Calculated properties

compound	symmetry	case	method	result
Rb2 S4 Sn2 Sr1	C2/m	biaxially strained by +1% in the (001) plane	HSE06	mean atomic volume 31.4 Å³ per atom
Hf1 La1 O6 P1	P312	-	r²SCAN	heat of formation -3.18 eV atom⁻¹
Cl4 H1 K5	R-3m	-	r²SCAN	heat of formation -1.83 eV atom⁻¹
Ca1 Co1 Mg2	Cmcm	-	LDA	electronic DOS in a window of about ±0.2 eV centered on the Fermi energy 0.681 states/eV per atom
Ga1 In7 S4 Se4	P3m1	-	HSE06+D3(BJ)	calculated band gap 1.39 eV
Cs1 S2 Tm1	R-3m	-	r²SCAN	net magnetic moment μ 0.50 Bohr magnetons per atom
As1 Mn1 Ti1	P-62m	parallel (FM) spin order	LDA	spin polarization near the Fermi level 7.39 %; highest spin moment of any atom 0.387 Bohr magnetons
Nb1 O8 Sc2 V1	I-4m2	-	r²SCAN	calculated band gap 3.37 eV
Ni3 Pd1 Pt2	P2/m	same cell size and shape as Co2PdNi3	LDA	net magnetic moment μ 0.28 Bohr magnetons per atom
Al3 As2 B3 Sb4	P3m1	biaxially strained by -0.8% in the (0001) plane	PET-OMAD-S (machine-learned potential)	strain-induced change in total energy 1.163 meV atom⁻¹; half-trace of the in-plane stress tensor (compression negative) -1.106 GPa
C8H10N2O6	P1	under an applied pressure of 3 GPa	HSE06+D3	calculated Eg^dir 3.764 eV
Cd1 Sn1 Te2	P-4m2	-	PBEsol	mean atomic volume 38.8 Å³ per atom
Au5 W1	Cmmm	-	r²SCAN	electronic DOS in a window of about ±0.2 eV centered on the Fermi energy 0.713 states/eV per atom
V4TiC5	R-3m	-	GFN1-xTB (tight binding)	mean atomic volume 8.8 Å³ per atom
Cu3 Nb1 Se4	I-42m	-	PET-OMat-S (machine-learned potential)	second-order elastic constant C44 18.11 GPa; ν_VRH 0.394; speed of sound (longitudinal, polycrystalline) 3.878 km s⁻¹; transverse acoustic velocity vT in polycrystalline form 1.619 km s⁻¹; ΘD (elastic) 193.9 K
Ag5 Cl1 Se2	C2/m	-	MVS	mh* (harmonic average over directions) 0.887 m₀